Calculated properties

Calculations on Rh₄ZnZr₃ [R3̄m, #166] with DFT (r2SCAN) yield a free-carrier plasma frequency of 4.24 eV, an RMS Fermi velocity of 3.86 ×10⁵ m/s, a product of resistivity and mean free path of 11.2 ×10⁻¹⁶ Ω m², a minimum plasma frequency of 4.14 eV, a Drude plasma energy (maximum over directions) of 4.29 eV and a product of bulk resistivity and mean free path (ρ_0λ) along the optimal axis of 11.2 ×10⁻¹⁶ Ω m².

With r²SCAN shifted to the HSE06 gap + spin-orbit coupling, we obtain for AgBr₄NaPb [Imma, #74] a refractive index n_a at 589 nm of 2.12, a n_b(589 nm) of 2.16 and a refractive index for 589 nm light polarised parallel to the c-axis of 2.14.